crystal; case; method; remark; zero-point correction to the activation barrier (from the adsorbed state) [eV]; zero-point correction to the transition-state energy (relative to the separated reactants) [eV]; zero-point correction to the reaction energy (from the separated reactants to the product) [eV]
Si(111) with one H bonded to every outermost Si atom; etch step (*Si)3SiCl + HCl(g) → (*Si)2SiCl2 + *SiH (HCl breaking the Si-Si back bond), periodic surface cell, 1.15 nm² in area; r2SCAN+rVV10; other bonds change too; -0.06; -0.02; 0.07